vacuum-separated HfO$_2$ (-101) slab containing 8 cation layers and constructed from the monoclinic structure (space group P21/c), with 4 adsorbed H$_2$O per face in a 35 Å² surface unit cell / LDA on r2SCAN+rVV10 geometries (remark: the same calculation in r2SCAN+rVV10 missed its lab check) / E$_{surf}$ (mean of both faces, relative to the crystal and free H2O at 0 K) -1.13 J m⁻² / integral adsorption energy per H$_2$O, starting from the uncovered film (negative for exothermic uptake) -1.540 eV
freestanding ZrO$_2$ membrane with (010) faces and 6 cation layers, derived from the polar oIII polymorph (Pca2_1), bulk P along [001], H$_2$O surface density of 4 per 27 Å² on each of the two faces / LDA on r2SCAN+rVV10 geometries (remark: the same calculation in r2SCAN+rVV10 missed its lab check) / E$_{surf}$ (mean of both faces, relative to the crystal and free H2O at 0 K) -1.68 J m⁻² / integral adsorption energy per H$_2$O, starting from the uncovered film (negative for exothermic uptake) -1.511 eV
a free-standing (111) film of 5 cation layers cut from monoclinic (P21/c) Hf0.5Zr0.5O2, Hf and Zr in alternate planes, with 2 H2O taken up on each face per 49 Å² cell / r2SCAN+rVV10 (remark: this method missed its lab check) / E$_{surf}$ (mean of both faces, relative to the crystal and free H2O at 0 K) 0.49 J m⁻² / integral adsorption energy per H$_2$O, starting from the uncovered film (negative for exothermic uptake) -1.758 eV